two layers of pseudomorphic Cu on W(110) by RPBE (remark: the added element's arrangement is assumed) → work function 4.0 eV
MoSi2 (molybdenum disilicide), (3 3 -2) face, C11b structure, unreconstructed, vicinal to (110), lowest-energy step termination in PBEsol at midway chemical potentials, least-coordinated atom Si with 5 neighbours, 1 extra Si atom per period beyond the crystal and terraces by LDA on rescaled PBEsol geometries (remark: not checked against measurements) → work function 4.5 eV
Re (rhenium) in P63/mmc, no. 194, (0001) face, slab t = 17.8 Å, (1×1) relaxed, layer spacing at cut d = 2.23 Å by DFT-r2SCAN (remark: in r2SCAN the structure is unstable, or nearly so, even before it's strained; may depend on the slab's thickness) → work function 5.0 eV; vs lab value: Re (hcp, P63/mmc): work function = 5.5 eV ((0001) face, highest reported value)
Co in P63/mmc, (40-41) surface, unreconstructed, terrace ending in a close pair of planes, vicinal to (10-10), lowest-energy edge termination in PBEsol, whose least coordinated atom is Co with 8 neighbours by DFT-PBEsol (remark: not checked against measurements) → work function 4.9 eV; vs lab value: Co (phase not stated): work function = 5 eV (typical literature value)
LiF (lithium fluoride) in Fm-3m, no. 225, (111) face, relaxed 1×1 slab, thickness 16.1 Å, interlayer spacing at the cut 1.15 Å, one side Li-terminated and the other F-terminated by DFT-r2SCAN (remark: a lower structure may be missing; may depend on the slab's thickness) → work function (on the side cut with Li outermost) 4.4 eV, work function (on the side cut with F outermost) 11.1 eV
GaP in F-43m, (111) surface, 18.9 Å slab, relaxed in the 1×1 cell, cut between atomic planes 2.36 Å apart, with Ga outermost on one side and P on the other by DFT-r2SCAN (remark: may depend on the slab's thickness) → work function (on the side cut with Ga outermost) 4.0 eV, work function (on the side cut with P outermost) 5.5 eV
CoSi2 (cobalt disilicide) in Fm-3m, no. 225, (111) cleavage through a layer of substitutional Ga on Si sites, fluorite lattice, Ga sheet at 2.05 per nm² = 1 per 4 2D primitive cells, neutral cell, interplanar spacing at the cut 1.53 Å, Si termination on both cleaved faces, with Ga sitting on the surface after cleaving and relaxation by DFT-r2SCAN → work function (of the face with Ga) 5.0 eV
TiN in Fm-3m, (332) surface, unreconstructed, vicinal to Ti-ended (111), second lowest-energy edge termination in PBEsol at midway chemical potentials, whose least coordinated atom is Ti with 2 neighbours, with 0.33 fewer N atoms per period than the crystal and its terraces would have by RPBE on rescaled PBEsol geometries (remark: not checked against measurements) → work function 4.1 eV; vs lab value: TiN (Fm-3m): work function = 3.74 eV